First-principles data

crystal	symmetry	system	method	remark	result
amorphous HfO2 with 6.7 OH per nm²	-	reaction C3H9Si* + H2O → C3H10OSi + H* at a full inhibitor layer of (dimethylamino)trimethylsilane (bound by SiMe3(NMe2) + H* → SiC3H9* + C2H7N; 2.5 per nm²), 1.19 nm² cell, gas at 10 Pa	transition-state theory on optB88-vdW//r²SCAN+rVV10	r2SCAN+rVV10 missed its lab check on layers' densities and losses; a higher saddle may lie on the way; one patch of a glass that a learned potential made; with estimated vibrations	log10 of the rate constant of the reaction from the adsorbed state in s⁻¹ (250 °C) -4.1
WO3	P21/c	interstitial H	DD-RSH-CAM	-	distance from the H atom to its nearest neighbour, O (charge +1) 0.98 Å; distance from the H atom to its nearest neighbour, O (charge 0) 0.96 Å
silicon carbide	P6₃mc	(0001) SF with the Zhdanov sequence (4,1), 4H polytype, Zhdanov numbers counted towards the Si face, repeated every 53 Å	HSE06 on r²SCAN geometries	-	calculated band gap without the fault 3.139 eV
reaction Ti(N(CH3)2)* → Ti(CH3NCH2)* + H* on Al-terminated Al3Ti(110)	-	-	harmonic transition-state theory on rev-vdW-DF2	this method missed its lab check on barriers; the barrier may be too low, as DFT didn't follow the whole path	log10 of the backward rate constant in s⁻¹ (300 °C, per site at unit coverages) 8.9
gas-phase reaction Ru(EtCp)(dmpd) + Si(NH2)4 → Ru(NHSi(NH2)3)(EtCp) + Hdmpd	-	second reactant: a molecular model of an amino group; surface modeled: silicon nitride; Hdmpd: 2,4-dimethyl-1,3-pentadiene, dmpd: 2,4-dimethylpentadienyl	r²SCAN-D4//ωB97X-D3(BJ)	not checked against measurements; the new group bends back onto the metal, which a surface may not allow	reaction enthalpy at 298 K 126.1 kJ/mol
amorphous Si₃N₄ (NH₂: 4.3 nm⁻², NH: 4.3 nm⁻²)	-	I atom (in a molecule with no bond to the surface; accepting an H bond from N) of intact adsorbed SiH2I2, coverage 0.86 per nm²	HSE06 ΔSCF on r²SCAN+rVV10 geometries	not checked against measurements; one small patch, and a learned potential made the glass; the surface is metastable, as it has a lower form; partly dissociated, with a bond stretched by over 18%	core-level I 3d5/2 binding-energy shift (relative to I bonded to Si in gaseous SiH2I2) -4.52 eV
reaction Mo(N(CH3)2)4(NH2)* → Mo(N(CH3)2)3(NH2)* + N(CH3)2* on Mo/N-terminated β-Mo2N(001)	-	-	r²SCAN+rVV10//rev-vdW-DF2	this method puts whole depositions too far uphill; may include the slab's own magnetism	reaction energy (each species adsorbed separately) -0.59 eV
gas-phase dissociation Ta(NtBu)(NEtMe)3⁻ → Ta(NtBu)(NEtMe)2 + NEtMe⁻	-	-	ωB97M-V//ωB97X-D3(BJ)	not checked against measurements; the ion is at best metastable	dissociation energy at 0 K 3.11 eV
amorphous InGaZnO4	-	O atom (bonded to 1 In, 1 Ga and 1 Zn; 3.54 Å from the defect) at an O vacancy (charge 0; the missing O was bonded to 2 Ga and 1 Zn; nearest metals Ga at 1.4 Å, Ga at 1.5 Å, Zn at 2.8 Å, In at 2.9 Å and In at 3.4 Å)	r2SCAN	not checked against measurements; a learned potential made the glass; includes a lasting rearrangement of the glass; with the core hole its sign may differ	initial-state O 1s binding-energy shift (relative to its element's mean in the defect-free film) 0.07 eV; initial-state O 1s binding-energy shift (relative to the same atom without the defect) -0.32 eV
thermal ALD cycle CoCl₂/purge/O₂/purge/H₂/purge for Co growth on Co(0001)	-	doses: 10 Pa for 2 s then 100 Pa for 10 s then 100 Pa for 10 s, with 5 s purges	a mean-field microkinetic model on rev-vdW-DF2 (worse than guessing on published processes)	this model missed its lab check; growth may be false or begin too cold, as the functionals may put it too far downhill; may miss an oxide, with no Hubbard U; by-products leave only because the model's crowding weakens their binding; self-limited growth; growth may be false, as a reactant would probably just condense	net Co growth per cycle (100 °C) 1.3 atoms/nm²; net Co growth per cycle (200 °C) 4.6 atoms/nm²
bixbyite In2O3	Ia-3	Cu on In's site, charge 0, spin 1, on the In site with 6 O at a mean 2.18 Å, about S6 symmetry, nucleus: In with 6 O at 2.13 to 2.24 Å, 3.81 Å from the atom with the most spin, mean of 6 alike	HSE06	the isotropic part lacks core polarization	isotropic ¹¹⁵In hyperfine coupling a -14.4 MHz; axial ¹¹⁵In hyperfine coupling b (A∥ = a + 2b) 1.23 MHz
oxygen-deficient antipolar Pbca HfO₂ with cation fractions of 3.12% Al and 3.12% Sc compensated by vacancies at 1.56% of the oxygen positions	-	stress-free, one quasi-random Hf30AlScO63 cell	LDA	not checked against measurements	shortest edge of the pseudocubic cell 4.945 Å; middle edge of the pseudocubic cell 4.985 Å; longest edge of the pseudocubic cell 5.163 Å
Mg replacing one Ni atom in the topmost atomic layer of the Ni-terminated (100) surface of δ-Ni₂Si	-	axes b < a < c	r²SCAN+rVV10 on rescaled rev-vdW-DF2 geometries	the same calculation in rev-vdW-DF2 missed its lab check on pure metals; the clean slab may be magnetic; run without spin, though it may be magnetic	substitution energy (Mg taken from solid Mg, Ni returned to ferromagnetic solid Ni) -0.53 eV
Ni₂SrGe	P6₃/mmc	r2SCAN structure	PBEsol + Boltzmann transport with a constant mean free path	the same calculation in r2SCAN missed its lab check; so anisotropic that a polycrystal's value can lie far from the mean	ordinary weak-field Hall coefficient at 295 K (negative if electron-like) (field along a) -1.14 ×10⁻¹⁰ m³/C; ordinary weak-field Hall coefficient at 295 K (negative if electron-like) (field along c) 0.583 ×10⁻¹⁰ m³/C; ordinary weak-field Hall coefficient at 295 K (negative if electron-like) (averaged over directions) -0.565 ×10⁻¹⁰ m³/C
β-PbF2(111)	-	reaction Pb* + 2 F* + CH4(g) → Pb vacancy + PbF(CH3)(g) + HF(g) at a top Pb atom (originally bonded to 7 F), 1.35 nm² cell	r²SCAN+rVV10	this method missed its lab check on which materials etch; the vacancy's form may be peculiar to r2SCAN+rVV10	overall reaction energy per atom removed 4.45 eV
SiHF-Si + H₂O₂ reaction (aqueous Si-Si oxidation, Si(100) modeled as an edge of the H-terminated Si10 cage)	-	3 further explicit waters, etchant at 1 mol/L, multistep oxidation	r²SCAN-D4/SMD//B3LYP-D4	this method missed its lab check	Gibbs energy of the reactant complex relative to the separated reactants (25 °C) 28.1 kJ/mol; Gibbs energy of the intermediate relative to the separated reactants (adduct, 25 °C) 38.5 kJ/mol; Gibbs energy of the second transition state relative to the separated reactants (Si-O forms, Si-Si breaks, O-O breaks and 2 H transfers, 25 °C) 41.4 kJ/mol; Gibbs energy of the product complex relative to the separated reactants (25 °C) -464.7 kJ/mol
AlMe3 adsorbed on bare RuO2(110)	-	coverage 0.85 per nm², intact	r²SCAN+rVV10	the slab's magnetism is unchecked; the slab's magnetism is probably much exaggerated; at best metastable, as a reacted form is lower in r2SCAN+rVV10	shortest bond from adsorbate C to surface Ru 2.28 Å; shortest bond from adsorbate Al to surface O 1.84 Å; largest change in Al-C bond length on adsorption 0.155 Å
w-AlN:Gd with Gd at 8.33% of cation sites	-	(0001) film at +3% biaxial strain, one quasi-random Al44Gd4N48 cell, single domain	PBEsol	not checked against measurements	piezoelectric constant e33 2.42 C/m²; piezoelectric constant e31 -0.54 C/m²; piezoelectric constant e15 -0.16 C/m²; piezoelectric constant e31,f of a clamped film -1.64 C/m²
amorphous In-Ga-Zn oxide (In:Ga:Zn = 3:1:2)	-	O atom (bonded to 2 In, 1 Ga and 1 Zn at 1.80 to 2.28 Å), defect-free, quenched sample 6	r²SCAN with semicore states	such values missed their lab check; a learned potential made the glass	quadrupole coupling C_Q of ¹⁷O -2.03 MHz
diamond cubic Si	Fd-3m	Sn on Si's site next to a vacancy of Si, charge 0, spin 1, about D3d symmetry, nucleus: Sn with 6 Si at 2.86 Å, part of the defect, 2.86 Å from the atom with the most spin	PBEsol on HSE06 geometries	the ground state is unsure; the isotropic part lacks core polarization	isotropic ¹¹⁹Sn hyperfine coupling a 176 MHz; axial ¹¹⁹Sn hyperfine coupling b (A∥ = a + 2b) -2.87 MHz
unstrained Si₀.₂₅Ge₀.₇₅(001) with an overlayer of SiO₂	-	mean line of the regular Ge atoms inside the Si0.25Ge0.75 in a stack	PBEsol ΔSCF on HSE06 geometries	one small model of the interface; the alloy is an ordered stand-in	difference of the Ge 2p binding energy from that of gaseous GeH4 (the solid's counted from the valence band maximum of Si0.25Ge0.75, and the gas's from the vacuum level) -7.34 eV
the gas-phase dissociative ionization e⁻ + Hdmap → CH2NMe2⁺ + CH3CHOH + 2 e⁻	-	parent molecule: 1-dimethylamino-2-propanol	PBE0-D3(BJ)//ωB97X-D3(BJ)	-	thermochemical threshold energy at 0 K 8.80 eV
tetragonal P42/nmc ZrO₂ with Sr substituting 6.25% of the cation sites and charge-compensating vacancies on 3.12% of the O sites	-	clamped to the polar phase's (111) plane at +2% biaxial strain, in its own lowest orientation, one quasi-random Zr30Sr2O62 cell	LDA	not checked against measurements	shortest edge of the pseudocubic cell 5.083 Å; middle edge of the pseudocubic cell 5.117 Å; longest edge of the pseudocubic cell 5.174 Å
Ru (0001), bare	-	reaction Ru(dmbd)(CO)3 → Ru(dmbd)(CO)2* + CO* (Ru(dmbd)(CO)3 = tricarbonyl(2,3-dimethylbutadiene)ruthenium) at a full inhibitor layer of butanal (bound by butanal → C4H7O* + ½ H2; 3.8 per nm²), 1.57 nm² cell, gas at 10 Pa	transition-state theory on optB88-vdW//r²SCAN+rVV10	not checked against measurements; an unconfirmed saddle; the inhibitors move aside, over an unknown barrier; the top may be a constrained point on the way into the layer; with estimated vibrations	Arrhenius activation energy of the reaction from the adsorbed state (250 °C) 1.23 eV; log10 of the rate constant of the reaction from the adsorbed state in s⁻¹ (250 °C) -0.1; log10 of the reverse rate constant in s⁻¹ (250 °C) -0.9; log10 of the forward rate per site in s⁻¹, ignoring the reverse reaction (250 °C) -8.3
cleavage of the Si–Ge bond by aqueous HF₂⁻ in the SiF₃-GeH₃ cluster model of SiGe	-	3 further explicit waters, etchant at 1 mol/L, associative path	PBE0-D3(BJ)/SMD//B3LYP-D4	this method missed its lab check	Gibbs energy of the reactant complex relative to the separated reactants (25 °C) 29.0 kJ/mol; Gibbs energy of the first transition state relative to the separated reactants (Si-F forms, 25 °C) 31.0 kJ/mol; Gibbs energy of the first intermediate relative to the separated reactants (adduct, 25 °C) -8.7 kJ/mol; Gibbs energy of the second transition state relative to the separated reactants (Si-F forms and H transfer, 25 °C) 14.0 kJ/mol; Gibbs energy of the second intermediate relative to the separated reactants (adduct, 25 °C) -1.7 kJ/mol; Gibbs energy of the third transition state relative to the separated reactants (Si-Ge breaks, 25 °C) 35.9 kJ/mol
second transition state for cleavage of the Si-N bond in the silicon nitride cluster model SiF₃-NH₂ by aqueous OH⁻	-	3 further explicit waters, etchant at 1 mol/L, associative path; at this point: 2 H transfers	B3LYP-D4/C-PCM	-	Si-N distance (bond to the leaving group) 1.695 Å; magnitude of the imaginary frequency 442 cm-1
hafnium silicate	I4₁/amd	O-site H	r2SCAN	-	Bader charge of the H atom (defect charge +1) -0.73 e; Bader charge of the H atom (defect charge -1) -0.54 e
gaseous RhH(CO)	-	name: carbonylhydridorhodium	ωB97M-V//ωB97X-D3(BJ)	-	Rh 4d share of the orbital emptied by vertical ionization 80 %; Rh 5s share of the orbital emptied by vertical ionization 13 %; root-mean-square radius of the orbital emptied by vertical ionization 1.2 Å
amorphous Si2N2O with 1.7 NH2, 3.4 OH and 3.4 NH per nm²	-	bis(ethylcyclopentadienyl)ruthenium adsorbed, 1.18 nm² cell, gas at 10 Pa	transition-state theory on HSE06-D3(BJ)//r²SCAN+rVV10	not checked against measurements; one patch of a glass that a learned potential made; the slab has a lower form	log10 of the equilibrium fractional coverage by the intact molecule, ignoring reactions (250 °C) -4.3
formation of HfN* and H* from adsorbed HfHN on (100)-oriented HfN with Hf/N surface termination	-	-	harmonic transition-state theory on r²SCAN+rVV10//rev-vdW-DF2	the same calculation in rev-vdW-DF2 missed its lab check on barriers; the program warned about an electronic state	log10 of the forward rate constant in s⁻¹ (200 °C) 4.1; log10 of the forward rate constant in s⁻¹ (300 °C) 5.7; log10 of the forward rate constant in s⁻¹ (400 °C) 6.8; log10 of the backward rate constant in s⁻¹ (300 °C, per site at unit coverages) 9.8
AlN (wurtzite), Be content 25% and Sn content 25% of cation sites	-	stress-free, one quasi-random Al24Be12Sn12N48 cell, single domain	PBEsol	not checked against measurements	piezoelectric constant e33 1.63 C/m²; piezoelectric constant e31 -0.62 C/m²; piezoelectric constant e15 -0.29 C/m²; piezoelectric constant e31,f of a clamped film -1.17 C/m²
[Hf(C₂H₂O₃)(OH)₂(H₂O)₃] (solvent: water)	-	pentagonal bipyramidal, singlet, ligand bound by 1 alcohol O and 1 carboxyl O; ligand, in any protonation state: glycolate	ωB97M-V/SMD//B3LYP-D4 with no outer waters	-	HOMO energy -9.680 eV; LUMO energy (may be a diffuse state) 0.599 eV; continuum solvation energy -235.1 kJ/mol; dipole moment 20.29 D